Computed values

crystal & space group & functional & remark & excess enthalpy over a mechanical mixture of P6̄2m Ag₂Cr₃S₆Te and P6̄2m Ag₂Cr₃Se₆Te [meV per atom] \\
\hline
Ag₂Cr₃Se₅STe & P31m & r²SCAN & doubtful: it includes the strain energy of another functional's geometry & 19.63 \\